DFT results

- InGaZnO4 quenched into the amorphous state at 3 K ps⁻¹, Zn atom (bonded to 4 O at 1.97 to 2.09 Å), defect-free, quenched sample 8: HSE06 on r2SCAN geometries (remark: such values missed their lab check; a learned potential made the glass) C_Q (e²qQ/h) of ⁶⁷Zn 34.5 MHz